DFT results

r²SCAN+U gives trigonal LiBaCuF6 (space group P312, trigonal) a formation energy of -2.86 eV per atom.
r2SCAN meta-GGA predicts that tetragonal La3Co4Si2B2I (space group I-4m2, tetragonal) has a bulk modulus of 91 GPa.